Calculated properties

| Formula | System | Functional | Remark | Thermodynamically stable charge state for all Fermi levels in the In0.5Ga0.5As gap [e] |
|---|---|---|---|---|
| Ga dangling bond (backed by three As) with added OH near the interface of Al2O3 on In0.5Ga0.5As(110) | 1.1 Å from interface 1 into the In0.5Ga0.5As, whose upper (110) face abuts Al2O3 | DFT (r2SCAN) | one site in one model; shallow levels aren't counted; a lower structure may be missing; the passivant also bonds to other atoms | 0.00 |